Compound & Symmetry & Case & Method & Remark & Result \\
\hline
bare Pt(111) & - & ordered monolayer of the thiol C18H38S (R-SH → RS* + ½ H2, R = octadecyl), 5 molecules per nm², 1 per cell & r2SCAN+rVV10 on rev-vdW-DF2 geometries & this kind of calculation missed its lab check; such changes were mostly too negative & work function shift ΔΦ on coating -2.44 eV \\
gaseous CoI(CO)2⁺ & - & quartet, cation of: dicarbonyliodocobalt & ωB97X-D3(BJ) & a ground state's spin is unsure & Hirshfeld partial charge on cobalt 0.35 e; Hirshfeld partial charge on iodine 0.15 e; Hirshfeld charge on each CO ligand 0.25 e; Hirshfeld N$_α$ − N$_β$ for the Co atom 2.33; Hirshfeld N$_α$ − N$_β$ for the I atom 0.59; Hirshfeld spin density on each carbonyl ligand 0.04 \\
Ir(111), with a quarter layer of O in fcc hollows (2×2) & - & reaction RuCp2 → C10H9Ru* + H* (dissociative adsorption), periodic surface cell, 1.02 nm² & r2SCAN+rVV10 & this method missed its lab check on barriers; a higher saddle may lie on the way; the saddle covers only a later part of the step & energy barrier measured from the start of the path 0.02 eV; relative energy of the transition state (zero = separated reactants) -1.26 eV; reverse activation barrier E$_a$(rev) 0.05 eV; ΔE‡_overall, largest rise from any state to a subsequent one 0.02 eV \\
the gas-phase dissociative electron attachment e⁻ + MoBr4 → MoBr3⁻ + Br & - & - & B2GP-PLYP-D3(BJ)//ωB97X-D3(BJ) & not checked against measurements & thermochemical threshold at 0 K 0.48 eV \\
orthorhombic HfO$_2$ & Pca2$_1$ & Ir$_{\mathrm{Hf}}$ defect & r²SCAN & the spin is unsure & local magnetic moment on the Ir atom in charge state +2, within its PAW sphere 1.53 μ_B; local magnetic moment on the Ir atom in charge state 0, within its PAW sphere 0.70 μ_B \\
the gas-phase dissociative electron attachment e⁻ + ZnFCl → ZnCl + F⁻ & - & - & ωB97M-V//ωB97X-D3(BJ) & not checked against measurements & thermochemical threshold at 0 K 1.82 eV \\
amorphous 5:1:3 indium-gallium-zinc oxide & - & O atom (bonded to 1 In, 1 Ga and 1 Zn; 2.85 Å from the defect) at an O vacancy holding one H (charge -1; as H on metal; the missing O was bonded to 2 In, 1 Ga and 1 Zn; nearest metals Ga at 2.0 Å, In at 2.2 Å, In at 2.2 Å, Zn at 2.3 Å and In at 3.4 Å) & HSE06 on r2SCAN geometries & such values missed their lab check; a learned potential made the glass; it may ionize in a larger cell; metals trap two of the electrons, and in HSE06 such forms are almost never as stable as charge +1 & oxygen-17 quadrupolar coupling C_Q 5.26 MHz \\
cubic Mo$_3$Si & Pm$\bar{3}$n & - & RPBE on rescaled r2SCAN geometries & not checked against measurements & ballistic conductance per cross-sectional area of the bulk crystal for [001] transport at room temperature 0.804 ×10¹⁵ S/m² \\
clean (110)-oriented RuAl surface & - & Br atom (bonded to Si, and to Ru of the surface; one of 2 alike) of intact adsorbed SiBr4, coverage = 1.00/nm2 & r2SCAN ΔSCF on r2SCAN+rVV10 geometries & its lab check passed, but had no case like this; at best metastable, as a reacted form is lower & Br 3d5/2 binding energy (referenced to the Fermi level, calibrated to one measured line) 70.48 eV \\
OH-terminated α-Al$_2$O$_3$(0001) with 15.3 bridging OH nm⁻² & - & band of the O-H stretch of OH bonded to two Al (the lower in wavenumber of 2 such; 3 modes per cell) at the reacting site before the step O-H* + MoF6 → O-MoF5* + HF, supercell cross-section 1.4 nm² & r2SCAN+rVV10 & - & average length of the stretching bonds 0.961 Å; longitudinal interatomic force constant (Cartesian IFC) of the bond 49.2 eV/Å² \\
monoclinic (P21/c) HfO2 with Tm on 12.5% of the cation sites and compensating vacancies on 3.12% of the O sites & - & stress-free, one quasi-random Hf28Tm4O62 cell & LDA & not checked against measurements; 4f levels left out & calculated E$_{gap}$ (counting any defect levels) 3.60 eV \\
silicon (100)-(2×1) with a single hydrogen on each dimer atom, after adsorbing 2.5 HCl per square nanometre & - & 1.18 nm^2 surface supercell & r2SCAN+rVV10 & a rebuilt layer, which a real surface needn't reach & mean atoms-in-molecules (AIM) charge by Bader partitioning for added Cl with Si coordination number 1 -0.78 e; mean Cl-Si bond length for added Cl bonded to 1 Si 2.065 Å \\